DFT results

Q: What does r2SCAN+rVV10 give for CHF$_{3}$* on bixbyite In$_{2}$O$_{3}$(111) fluorinated with 3.4 bridging F per nm² (adsorbed as the whole molecule, 0.56 per square nanometre) (remark: not checked against measurements)?
A: The E$_{slab}$+ads − E$_{slab}$ − E$_{ads}$,free is -0.59 eV.

Task: estimate the RPBE-D3//r2SCAN+rVV10 result for SiMe2(NMe2)2 adsorbed on chlorinated monoclinic HfO2(-111), with 2.3 terminal Cl and 6.9 bridging Cl per nm² (adsorbed as the whole molecule, 0.76 per square nanometre) (remark: not checked against measurements).
Answer: E$_{slab}$+ads − E$_{slab}$ − E$_{ads}$,free -0.54 eV